One He atom in CaMgSi2O6 in the amorphous state (at one cell's bottleneck, in a ring of 1 Ca, 2 Mg, 3 Si and 6 O atoms, centred 1.65 Å from the nearest atom of the undisturbed glass, closest contact He to Ca 2.12 Å, at the transition state) was studied in r2SCAN+rVV10 (remark: a learned potential made the glass; bonds of the glass change), where its Bader charge of He equals -0.03 e, its largest displacement of an atom of the glass equals 0.70 Å and its strain energy of the glass equals 0.29 eV.
Within r²SCAN, interstitial He in Pd [Fm-3m] (competing low-energy geometry, He–Pd coordination number 3, d(He–nearest ideal Pd site) = 1.42 Å) (remark: run without spin, though r2SCAN would give the crystal moments) is found to have a Bader charge of He of -0.06 e and a Bader volume of He of 3.6 Å³.